Simulation summary

[PET-OMat-S (machine-learned potential)] MnNi5 [P-62m, no. 189]: minimum optical phonon frequency ω_min at the Γ point (imaginary modes negative) = 141.1 cm-1
[SevenNet-0 (machine-learned potential)] MnSi2 [I4/mmm, no. 139]: minimum optical phonon frequency ω_min at the Γ point (imaginary modes negative) = 174.7 cm-1
[EAM (force field)] Co2Ni7 [P-31m, no. 162]: minimum optical phonon frequency ω_min at the Γ point (imaginary modes negative) = 121.1 cm-1
[PBEsol] BaPdSbO6 [P312]: minimum optical phonon frequency ω_min at the Γ point (imaginary modes negative) = 90.10 cm-1
[PBEsol] LaPdCuSn2 [P21/m]: minimum optical phonon frequency ω_min at the Γ point (imaginary modes negative) = 45.42 cm-1
[rVV10] InSbSe [Pm, no. 6]: minimum optical phonon frequency ω_min at the Γ point (imaginary modes negative) = 31.11 cm-1
[PBEsol] MnPdGa2 [P4/mmm, no. 123]: minimum optical phonon frequency ω_min at the Γ point (imaginary modes negative) = 88.93 cm-1
[PET-OMat-S+D3(BJ) (machine-learned potential)] Al3B2As5 [Imm2, no. 44]: minimum optical phonon frequency ω_min at the Γ point (imaginary modes negative) = 74.92 cm-1
[EAM (force field)] FeCoPt2 [I4/mmm, no. 139]: minimum optical phonon frequency ω_min at the Γ point (imaginary modes negative) = 92.15 cm-1
[PBEsol] Pb2SnSSe2 [Imm2, no. 44]: minimum optical phonon frequency ω_min at the Γ point (imaginary modes negative) = 31.60 cm-1
[MACE-MPA-0 (machine-learned potential)] HfPt2Cu [Pmmn, no. 59]: minimum optical phonon frequency ω_min at the Γ point (imaginary modes negative) = 71.68 cm-1
[r2SCAN] MnPtCuAl [F-43m, no. 216]: minimum optical phonon frequency ω_min at the Γ point (imaginary modes negative) = 114.1 cm-1
[PBEsol] Mg2YGa4 [C2/c]: minimum optical phonon frequency ω_min at the Γ point (imaginary modes negative) = 41.70 cm-1
[PBEsol] Pt7Ni4 [P-1]: minimum optical phonon frequency ω_min at the Γ point (imaginary modes negative) = 69.99 cm-1
[PET-MAD-S 1.6 (machine-learned potential)] In4GaAs5 [I-4]: minimum optical phonon frequency ω_min at the Γ point (imaginary modes negative) = 65.02 cm-1
[MACE-MPA-0 (machine-learned potential)] Hf3NiGe2 [Pnma, no. 62]: minimum optical phonon frequency ω_min at the Γ point (imaginary modes negative) = 44.98 cm-1
[MACE-MPA-0+D3(BJ) (machine-learned potential)] MgV2O2F8 [C2/m, no. 12]: minimum optical phonon frequency ω_min at the Γ point (imaginary modes negative) = 60.78 cm-1
[PET-OMat-S (machine-learned potential)] ScNi2P2 [I4/mmm]: minimum optical phonon frequency ω_min at the Γ point (imaginary modes negative) = 130.0 cm-1
[PET-OMat-S (machine-learned potential)] Fe8Al2Si [C2/m, no. 12]: minimum optical phonon frequency ω_min at the Γ point (imaginary modes negative) = 151.1 cm-1
[PET-MAD-S 1.6 (machine-learned potential)] ScZnSn [Pnma, no. 62]: minimum optical phonon frequency ω_min at the Γ point (imaginary modes negative) = 58.94 cm-1
[PBEsol] ScAu8Ga2 [C2/m]: minimum optical phonon frequency ω_min at the Γ point (imaginary modes negative) = 35.49 cm-1
[PBEsol] In2Ga3As4Sb [I-4m2]: minimum optical phonon frequency ω_min at the Γ point (imaginary modes negative) = 32.17 cm-1
[PBEsol] V3Cr5 [P4/mmm]: minimum optical phonon frequency ω_min at the Γ point (imaginary modes negative) = 86.03 cm-1
[PBEsol] ScNbC2 [P63/mmc]: minimum optical phonon frequency ω_min at the Γ point (imaginary modes negative) = 142.6 cm-1